Simulation summary

Zn$_3$Cd$_2$MgS$_6$ [P3m1, no. 156], P3m1 site ordering, fraction of unlike pairs = 21%; HSE06; energy relative to the P3m1 order with 14% unlike pairs: 0.340 meV/atom
NbMoSiC3 [P3m1], P3m1 order with 36% unlike pairs; PET-OMat-S (machine-learned potential) (remark: doubtful: a label or description may not fit the structure that was computed); energy relative to the P3m1 order with 14% unlike pairs: -4.414 meV/atom